| Compound | Space group | Functional | Electron density of states mass [m_e] | Effective density of conduction states at 300 K [per cm³] | Distance to the next conduction band of its spin [eV] | Distance to the conduction bottom of the other spin [eV] | Hole mass [m_e] | Hole density of states mass [m_e] |
|---|---|---|---|---|---|---|---|---|
| orthorhombic NdGdS$_3$ | Cmcm | DFT (r2SCAN) | 0.34 | 5e+18 | 0.76 | 0.28 | 0.71 | 0.53 |